CCSD(T)//ωB97X-D3(BJ) gives the gas-phase dissociative ionization e⁻ + Al(SiMe3)Cl → AlCl⁺ + SiMe3 + 2 e⁻ (remark: not checked against measurements) a thermochemical onset at 0 K of 10.30 eV.
optB88-vdW//rev-vdW-DF2 gives PH2 adsorbed on the Si-terminated CoSi2(111) surface (remark: the same calculation in rev-vdW-DF2 missed its lab check) a ΔE_f [PH3(g)/H2(g) reference] of -0.96 eV.
one-shot HSE06 on r2SCAN+rVV10 orbitals and geometries predicts that a free-standing (100) film of 6 cation layers cut from antipolar orthorhombic (Pbca) HfO2 (indexed on a 10.0 × 5.2 × 5.0 Å cell, with 1 × (3 O replaced by 2 N) on each face per 26 Å² cell) (remark: not checked against measurements; the k-mesh can miss a band edge) has a bulk-referenced electron affinity (average of the two surfaces) of 2.26 eV.
r2SCAN+rVV10 predicts that wz-GaN:Sr,Zr with 25% Sr and 25% Zr as percentages of all cation sites (fully relaxed Ga24Sr12Zr12N48 supercell, one special quasi-random structure) has a density of 5.445 g/cm^3, an effective polar phonon frequency (⊥ c) of 399 cm^-1 and an effective polar-mode frequency along the c-axis of 347 cm^-1.
r2SCAN+rVV10 on rescaled rev-vdW-DF2 geometries gives P in place of one N atom 0.8 Å below the N-terminated ε-TaN(10-11) surface (remark: the same calculation in rev-vdW-DF2 missed its lab check on pure metals) a substitution energy (P taken from gaseous PH3 minus 3/2 H2, N returned to gaseous NH3 minus 3/2 H2) of 0.13 eV and an E_seg (vs. equivalent site 4.8 Å deep, negative when this site is preferred) of -3.14 eV.
r²SCAN gives interstitial H atom at the asymmetric Σ75 interface joining (3 -4 0) and (2 -11 10) faces of fcc Cu grains, 52.2° misorientation (site at rank 137 of 151 in descending stability according to a machine-learned interatomic potential, solute atoms per area 1.04 nm⁻²) a shortest hydrogen-copper distance of 1.65 angstrom, a q_Bader(H solute) of -0.29 e and a Voronoi volume of the H solute of 7.0 Å3.
r²SCAN gives an O atom (bonded to 1 In and 2 Ga; 2.93 Å from the defect) at an O vacancy holding one H (charge +1; as H on metal; the missing O was bonded to 1 In and 2 Ga; nearest metals Ga at 2.1 Å, Ga at 2.5 Å, In at 3.1 Å, Ga at 3.2 Å and Ga at 3.6 Å) in amorphous indium-gallium oxide (2:1 In:Ga) (remark: not checked against measurements; a learned potential made the glass; without the cell's charged background, about 0.2 eV higher per unit of positive charge; with the core hole its sign may differ) an O 1s BE shift (initial state only) vs. mean O BE of the defect-free film of 0.55 eV and an O 1s binding energy shift in the initial-state approximation, relative to the same atom without the defect of 0.11 eV.
HSE predicts that interstitial H near the interface of orthorhombic Hf0.5Zr0.5O2(100) on amorphous SiO2 (4.1 Å into the orthorhombic Hf0.5Zr0.5O2 from interface 2, bonded to 1 O at charge +1, bonded to 1 Hf + 2 Zr at charge -1) (remark: one site in one model; the H stays a proton, with its electrons on the stack's own atoms) has a net spin polarization N↑ − N↓ in charge state 0 of 1 Bohr magnetons, a shortest bond length of the H atom, to O, charge state 0 of 1.004 angstrom, a q_IAO(H), charge state 0 of 0.29 e and a peak single-atom spin from Hirshfeld population analysis, on Zr, in the 0 charge state of 0.30 Bohr magnetons.
r²SCAN predicts that an O atom (bonded to 2 Ga and 1 Zn; 3.01 Å from the defect) at interstitial H (charge -1; as a hydroxyl; nearest metals Ga at 2.5 Å, Ga at 2.6 Å, Ga at 2.6 Å, Ga at 2.6 Å and In at 2.6 Å) in amorphous In-Ga-Zn oxide (In:Ga:Zn = 1:2:1) (remark: such values missed their lab check; a learned potential made the glass; metals trap two of the electrons, and in HSE06 such forms are almost never as stable as charge +1) has an electric quadrupole coupling constant C_Q of the O-17 nucleus of 4.58 MHz and an electric-field-gradient (EFG) asymmetry η of 0.76.
HSE06//r2SCAN+rVV10 gives the removal of one surface atom as GeH(g) on initially bare Si0.5Ge0.5(100), with buckled dimers (p(2×2)), after adsorbing 1.6 HCl per nm² (1.23 nm² cell) (remark: not checked against measurements; an upper bound; one random arrangement of the alloy) a ΔE_removal at the most favorable site found, with any ligands drawn from the surface of 5.86 eV.
r²SCAN gives a near-interface dangling-bond defect on a C atom bonded to three Si atoms, in SiO2 on the polar (0001)/(000-1) surfaces of 4H-SiC (0.8 Å into the 4H-SiC from interface 2, the C face, (000-1), of 4H-SiC against SiO2, total charge +1, reaction: C-H → bare C + H in a nearby bond) (remark: one path at one site in one model; only H's modes are counted; the same calculation in HSE06 missed its lab check) a zero-point energy contribution to the forward reaction barrier for hydrogen (¹H) of -0.137 eV, a zero-point energy contribution to the forward reaction barrier for deuterium of -0.097 eV, a zero-point energy correction to the reverse barrier for hydrogen of -0.121 eV, a zero-point energy correction to the reverse barrier for deuterium of -0.085 eV, a ZPE(final state) − ZPE(initial state), H isotope of -0.016 eV and a ZPE correction to the reaction energy (D) of -0.012 eV.
r2SCAN+rVV10 predicts that a lone W atom adsorbed on Ru(0001) with both in-plane lattice constants expanded by 3% has an adatom–Ru bond length (shortest) at the lowest-barrier diffusion transition state of 2.25 angstrom, a h_TS of the easiest hop (zero at the clean surface's outermost atom) of 1.57 angstrom, a Bader charge at the saddle point of the lowest-barrier hop of 0.46 e and a magnitude of the adatom's Hirshfeld spin moment at the transition state of the lowest-barrier hop of 0.00 Bohr magnetons.